Simulation summary

NbHf₂C₃ (P3̄m1, #164), substitutional zirconium on the niobium site (Zr_Nb), substitution level 1/4; BEEF-vdW; density of electronic states g(E) within roughly 0.4 eV on either side of the Fermi level: 0.231 states/eV per atom